(102)-oriented tetragonal Ru3Si surface (P4/mmm) | RPBE | adsorption energy of CO by RPBE -1.76 eV
triclinic Mn8BiY7Te8O48 (P-1) | r2SCAN+U | bulk modulus 149 GPa
monoclinic V4Mg2O9 (C2/c) | DFT (r2SCAN) | largest atomic moment 1.19 μB | magnetisation 0.47 T | size of the spin polarisation at Fermi level 100 % | lead of parallel spins over the best other order 19 meV per magnetic atom
(112)-oriented tetragonal Cu3SbTe4 surface (I-42m) | r2SCAN+rVV10 | surface energy 0.4 J/m²
monoclinic Nb5Se2S2 (C2/m) | r2SCAN+rVV10 | surface energy of the lowest termination of the easiest face 0.66 J/m²
NbPd2Te3 (P21/m) | vdW-DF-cx | net moment 0.0 μB per atom
orthorhombic InCuTeS (I212121) | HSE06 with spin-orbit coupling where it matters, at 300 K | density-of-states mass of the holes in HSE06 0.35 mₑ
cubic ordered In0.25Al0.75Sb (P-43m) | hybrid DFT (HSE06) | computed least direct gap 1.51 eV | computed band gap with spin-orbit coupling 1.27 eV
Ba3MgSb2O9 (P63/mmc) | DFT (r2SCAN) | density 6.36 g/cm³ | energy above competing phases -64 meV/atom | cohesive energy 5.07 eV/atom
tetragonal GaBe2CuTe4 (I-42m) | the study of doping limits (r2SCAN, against HSE06's band edges) | n-type doping limit below the conduction-band bottom 0.75 eV | p-type doping limit above the valence-band top 0.01 eV | lower doping limit 0.01 eV
(111)-oriented tetragonal AcLa3 surface (I4/mmm) | DFT (r2SCAN) | work function 2.9 eV
Ti3Se4 (P63/m), (12-31) surface | DFT (r2SCAN) | work function 4.6 eV